Simulation summary

formula	system	method	remark	out-of-plane electric field E$_{z}$ inside the film (negative if antiparallel to P) [MV/cm]
wurtzite Al$_{0.75}$Sc$_{0.25}$N(0001) sandwiched between short-circuited B-terminated TiB$_{2}$(0001) electrodes	8 cation planes thick, ordered alloy with zigzag chains of the rarer cation, AlB2-type TiB2 strained to fit the film, abrupt single-domain model	LDA on r2SCAN+rVV10 geometries	not checked against measurements; the electrode is strained by up to 6.8%	6.8
a shorted capacitor of wurtzite Al0.67Sc0.33N (0001) on Pt(111) and under Al(111)	8 cation planes thick, ordered alloy with zigzag chains of the rarer cation, fcc Pt and fcc Al strained to fit the film, abrupt single-domain model, polarized away from the top interface	TASK on r2SCAN+rVV10 geometries	not checked against measurements; an electrode reconstructed	7.7
short-circuited TaC(111)/Al$_{0.75}$Sc$_{0.25}$N(0001)/TaC(111) capacitor with a wurtzite film and C-terminated electrodes	8 cation planes thick, ordered alloy with zigzag chains of the rarer cation, rock-salt TaC strained to fit the film, abrupt single-domain model	LDA on r2SCAN+rVV10 geometries	not checked against measurements	3.8
tetragonal P4mm KNbO$_{3}$(001) slab between two TiC(001) contacts held at the same potential	17 cation planes thick, ending in NbO2, rock-salt TiC strained to fit the film, abrupt single-domain model	LDA on r2SCAN+rVV10 geometries	not checked against measurements; the electrode is strained by up to 8.1%; sensitive to the k-mesh; carriers spilled into the film in r2SCAN+rVV10, so barriers and fields reflect a pinned band edge, not the interface	-0.9
short-circuited TiN(111)/Hf$_{0.5}$Zr$_{0.5}$O$_{2}$(001)/TiN(111) capacitor with a polar Pca2_1 film and Ti-terminated electrodes	8 cation planes thick, ordered alloy, at -2% biaxial strain, rock-salt TiN strained to fit the film, abrupt single-domain model, polarization counted from cubic fluorite	PBEsol on r2SCAN+rVV10 geometries	not checked against measurements	-2.1
a shorted capacitor of polar (Pca21) Hf0.5Zr0.5O2 (001) between Mo(110) electrodes	8 cation planes thick, ordered alloy, bcc Mo strained to fit the film, abrupt single-domain model, polarization counted from cubic fluorite, with Nb in place of all the outermost cations and 1/2 O added for each outermost cation at its top interface, polarized toward the top interface	PBEsol on r2SCAN+rVV10 geometries	not checked against measurements	-0.1
short-circuited Mo(111)/wurtzite AlN(0001)/Mo(111) capacitor	8 cation planes thick, bcc Mo strained to fit the film, abrupt single-domain model	PBEsol on r2SCAN+rVV10 geometries	not checked against measurements; an electrode reconstructed	-0.1
short-circuited WN(0001)/Hf$_{0.5}$Zr$_{0.5}$O$_{2}$(001)/WN(0001) capacitor with a polar Pca2_1 film and N-terminated electrodes	8 cation planes thick, ordered alloy, NiAs-type WN strained to fit the film, abrupt single-domain model, polarization counted from cubic fluorite	LDA on r2SCAN+rVV10 geometries	not checked against measurements; the electrode is strained by up to 7.2%; the relaxation didn't fully converge; an electrode reconstructed	7.6
short-circuited ZrB$_{2}$(0001)/HfO$_{2}$(001)/ZrB$_{2}$(0001) capacitor with a polar Pca2_1 film and B-terminated electrodes	8 cation planes thick, AlB2-type ZrB2 strained to fit the film, abrupt single-domain model, polarization counted from cubic fluorite	LDA on r2SCAN+rVV10 geometries	not checked against measurements	3.8
short-circuited Pt(001)/PbZr$_{0.5}$Ti$_{0.5}$O$_{3}$(001)/Pt(001) capacitor with a tetragonal P4mm film	17 cation planes thick, ending in PbO, ordered alloy, fcc Pt strained to fit the film, abrupt single-domain model	RPBE on r2SCAN+rVV10 geometries	not checked against measurements	-1.4
a shorted capacitor of wurtzite Al0.67Sc0.33N (0001) between Ti(0001) electrodes	8 cation planes thick, ordered alloy with zigzag chains of the rarer cation, hcp Ti strained to fit the film, single domain	r2SCAN+rVV10	not checked against measurements; an electrode reconstructed; an interface reacted	1.6
P4mm PbTiO$_{3}$(001) slab between two RuO$_{2}$-terminated SrRuO$_{3}$(001) electrodes held at the same potential	17 cation planes thick, ending in PbO, at -2% biaxial strain, cubic perovskite SrRuO3 strained to fit the film, abrupt single-domain model	PBEsol on r2SCAN+rVV10 geometries	not checked against measurements; sensitive to spin; carriers spilled into the film in r2SCAN+rVV10, so barriers and fields reflect a pinned band edge, not the interface	-4.5
short-circuited Ru(0001)/Pca2_1-Hf$_{0.5}$Zr$_{0.5}$O$_{2}$(111)/Ru(0001) heterostructure	6 cation planes thick, ordered alloy, hcp Ru strained to fit the film, abrupt single-domain model, polarization counted from cubic fluorite, with 1 O removed for each outermost cation at its top interface, polarized toward the top interface	RPBE on r2SCAN+rVV10 geometries	not checked against measurements	-1.7
a shorted capacitor of wurtzite GaN (0001) between Cr(110) electrodes	8 cation planes thick, bcc Cr strained to fit the film, single domain	LDA on r2SCAN+rVV10 geometries	not checked against measurements; an interface reacted; sensitive to spin; carriers spilled into the film in r2SCAN+rVV10, so barriers and fields reflect a pinned band edge, not the interface	7.7
a shorted capacitor of wurtzite Al0.67Sc0.33N (0001) between Al(111) electrodes	8 cation planes thick, ordered alloy with zigzag chains of the rarer cation, fcc Al strained to fit the film, abrupt single-domain model, with 1/3 O added for each outermost cation at its top interface, polarized toward the top interface	RPBE on r2SCAN+rVV10 geometries	not checked against measurements; an electrode reconstructed	-0.6
tetragonal P4mm BaTiO$_{3}$(001) slab between two TiN(001) contacts held at the same potential	17 cation planes thick, ending in BaO, rock-salt TiN strained to fit the film, abrupt single-domain model	PBEsol on r2SCAN+rVV10 geometries	not checked against measurements; the electrode is strained by up to 6.1%; carriers spilled into the film in r2SCAN+rVV10, so barriers and fields reflect a pinned band edge, not the interface	1.5
short-circuited Pt(111)/wurtzite Al$_{0.67}$Sc$_{0.33}$N(0001)/Pt(111) capacitor	8 cation planes thick, ordered alloy with zigzag chains of the rarer cation, at +1% biaxial strain, fcc Pt strained to fit the film, abrupt single-domain model	TASK on r2SCAN+rVV10 geometries	not checked against measurements	1.3
wurtzite Al$_{0.67}$Sc$_{0.33}$N(0001) sandwiched between short-circuited W-terminated WN(0001) electrodes	8 cation planes thick, ordered alloy with zigzag chains of the rarer cation, NiAs-type WN strained to fit the film, abrupt single-domain model	r2SCAN+rVV10	not checked against measurements	5.4
wurtzite AlN(0001) sandwiched between short-circuited Re(0001) electrodes	8 cation planes thick, hcp Re strained to fit the film, abrupt single-domain model	LDA on r2SCAN+rVV10 geometries	not checked against measurements	1.4
short-circuited TaC(111)/HfO$_{2}$(001)/TaC(111) capacitor with a polar Pca2_1 film and Ta-terminated electrodes	8 cation planes thick, rock-salt TaC strained to fit the film, abrupt single-domain model, polarization counted from cubic fluorite	TASK on r2SCAN+rVV10 geometries	not checked against measurements	3.7
a shorted capacitor of wurtzite AlN (0001) between Al(111) electrodes	10 cation planes thick, fcc Al strained to fit the film, abrupt single-domain model	r2SCAN+rVV10	not checked against measurements; an electrode reconstructed	0.4
short-circuited Ta(110)/Pca2_1-HfO$_{2}$(001)/Ta(110) heterostructure	8 cation planes thick, bcc Ta strained to fit the film, abrupt single-domain model, polarization counted from cubic fluorite	TASK on r2SCAN+rVV10 geometries	not checked against measurements	2.9
wurtzite AlN(0001) sandwiched between short-circuited B-terminated TiB$_{2}$(0001) electrodes	8 cation planes thick, AlB2-type TiB2 strained to fit the film, abrupt single-domain model	PBEsol in Quantum ESPRESSO on r2SCAN+rVV10 geometries	not checked against measurements	6.8
short-circuited HfN(111)/GaN(0001)/HfN(111) capacitor with a wurtzite film and Hf-terminated electrodes	8 cation planes thick, rock-salt HfN strained to fit the film, single domain	PBEsol on r2SCAN+rVV10 geometries	not checked against measurements; an interface reacted; a band edge is near the Fermi level in r2SCAN+rVV10, so carriers may spill into the film	-6.2
metal-ferroelectric-metal stack of (001)-oriented Pca2_1 ZrO$_{2}$ and Co-terminated CoSi$_{2}$(001) at zero bias	8 cation planes thick, fluorite-type CoSi2 strained to fit the film, abrupt single-domain model, polarization counted from cubic fluorite	self-consistent HSE06 on r2SCAN+rVV10 geometries	not checked against measurements; a hybrid is unreliable in the metal	7.3
short-circuited WN(0001)/ZrO$_{2}$(001)/WN(0001) capacitor with a polar Pca2_1 film and N-terminated electrodes	8 cation planes thick, NiAs-type WN strained to fit the film, abrupt single-domain model, polarization counted from cubic fluorite	TASK on r2SCAN+rVV10 geometries	not checked against measurements; the electrode is strained by up to 6.8%; an electrode reconstructed	10.4
short-circuited TaN(111)/ZrO$_{2}$(001)/TaN(111) capacitor with a polar Pca2_1 film and Ta-terminated electrodes	8 cation planes thick, rock-salt TaN strained to fit the film, abrupt single-domain model, polarization counted from cubic fluorite	RPBE on r2SCAN+rVV10 geometries	not checked against measurements; an electrode reconstructed	3.0
a shorted capacitor of polar (Pca21) Hf0.5Zr0.5O2 (001) between W(110) electrodes	8 cation planes thick, ordered alloy, bcc W strained to fit the film, abrupt single-domain model, polarization counted from cubic fluorite, with 1 O removed for each outermost cation at its top interface, polarized toward the top interface	RPBE on r2SCAN+rVV10 geometries	not checked against measurements	-4.6
short-circuited Rh(001)/BaTiO$_{3}$(001)/Rh(001) capacitor with a tetragonal P4mm film	17 cation planes thick, ending in BaO, fcc Rh strained to fit the film, abrupt single-domain model	r2SCAN+rVV10	not checked against measurements	1.2
tetragonal P4mm PbTiO$_{3}$(001) slab between two TiN(001) contacts held at the same potential	16 cation planes thick, ending in TiO2 below and PbO above, rock-salt TiN strained to fit the film, abrupt single-domain model, polarized away from the top interface	r2SCAN+rVV10	not checked against measurements; the electrode is strained by up to 8.1%; sensitive to the k-mesh; carriers spilled into the film in r2SCAN+rVV10, so barriers and fields reflect a pinned band edge, not the interface	-0.6
short-circuited Cu(111)/Pca2_1-Hf$_{0.5}$Zr$_{0.5}$O$_{2}$(001)/Cu(111) heterostructure	8 cation planes thick, ordered alloy, fcc Cu strained to fit the film, abrupt single-domain model, polarization counted from cubic fluorite	RPBE on r2SCAN+rVV10 geometries	not checked against measurements	2.5
short-circuited VN(111)/Hf$_{0.5}$Zr$_{0.5}$O$_{2}$(001)/VN(111) capacitor with a polar Pca2_1 film and N-terminated electrodes	8 cation planes thick, ordered alloy, rock-salt VN strained to fit the film, abrupt single-domain model, polarization counted from cubic fluorite	RPBE on r2SCAN+rVV10 geometries	not checked against measurements; an electrode reconstructed; sensitive to spin	5.5